DFT results

Te<sub>4</sub>O<sub>6</sub>Cl<sub>3</sub>F (space group P1)
functional: HSE06+D3
remark: doubtful: the cell and its end members may not have kept one structure
ΔH<sub>mix</sub> relative to Te<sub>2</sub>O<sub>3</sub>F<sub>2</sub> (P-1) and Te<sub>2</sub>O<sub>3</sub>Cl<sub>2</sub> (P-1): 11.01 meV/atom

Te<sub>2</sub>O<sub>3</sub>ClF (space group P1)
functional: HSE06+D3
remark: doubtful: the cell and its end members may not have kept one structure
ΔH<sub>mix</sub> relative to Te<sub>2</sub>O<sub>3</sub>F<sub>2</sub> (P-1) and Te<sub>2</sub>O<sub>3</sub>Cl<sub>2</sub> (P-1): 10.96 meV/atom